First-principles data

With r2SCAN, we obtain for B2 N3 Ti4 [P$\bar{3}$m1] (spin-orbit: if heavy) a ρ$_{ph}$(300 K) along the best-conducting direction (r2SCAN, SOC-corrected where applicable) of 25.44 μΩ-cm, a r2SCAN electrical resistivity anisotropy ratio (max/min, including any SOC correction) of 1.15, a ρ$_{ph}$(77 K) from Ziman's formula (r2SCAN, with any SOC correction) of 2.00 μΩ-cm, a temperature coefficient of the phonon-limited resistivity at 300 K (r2SCAN, with any spin-orbit correction) of 0.441 % per K, an electron transport relaxation time τ$_{tr}$ at 300 K (Drude model, r2SCAN, incl. any SOC correction) of 5.6 fs and a r2SCAN plasma energy including any spin-orbit correction of 5.58 eV.
Calculations on the (001) surface of CsYCd2Te4 [C2/m] with r2SCAN+rVV10 (remark: may be polar) yield a surface energy σ of 0.44 J m-2.
With r2SCAN+rVV10, we obtain for the (101) surface of Hg3SeS2 [P42/mnm] a VBM depth below vacuum of 5.64 eV.
With r2SCAN, we obtain for ScAg3 [I4/mmm] a net magnetic moment μ of 0.00 μ_B/atom.
With r2SCAN+rVV10, we obtain for As1 Ga1 O2 Si1 Y2 Zn1 [R3m] a computed E$_{g}$ of 0.44 eV.
Calculations on Cu1 S6 Ti3 (0001) [R$\bar{3}$] with r2SCAN yield a work function φ of 4.70 eV.
Calculations on Ag3 Ta1 Te4 (3 1 0) [P$\bar{4}$3m] with r2SCAN+rVV10 (remark: may be polar) yield a surface energy σ of 0.54 J m-2.
With r2SCAN, we obtain for H2 P1 Pd6 [P2$_{1}$/m] an atomic volume of 12.2 Å3/atom.
Calculations on Mg1 Sb2 Se4 [R$\bar{3}$m] with r2SCAN yield a density of 5.26 g/cm3, an energy above the convex hull of competing phases of 41 meV/atom and a cohesive energy per atom of 3.01 eV/atom.
Calculations on MgZn4Te5 [I-4] with HSEsol (remark: without LO-TO splitting) yield a top zone-centre optical mode of 259 cm⁻¹.
Calculations on BaScHfSbSe6 [Pc] with HSEsol yield an atomic volume of 26.6 Å3/atom.
Calculations on stannite Cu2ZnGeS4 [I-42m] (temperature: 300) with Boltzmann equation in the hybrid HSE06 yield a mean phonon thermal conductivity at 300 K from Boltzmann transport with the HSE06 hybrid functional of 8.08 W m⁻¹ K⁻¹, a smallest principal value of the HSE06 BTE lattice thermal conductivity tensor at 300 K of 7.40 W m⁻¹ K⁻¹, a κ$_{L}$ anisotropy (max/min) at 300 K from the HSE06 phonon BTE of 1.14, a mean relative phonon linewidth at 300 K (BTE, HSE06) of 2.93 % and a HSE06 BTE fraction of phonon thermal conductivity arising from intermode tunneling at 300 K of 1.98 %.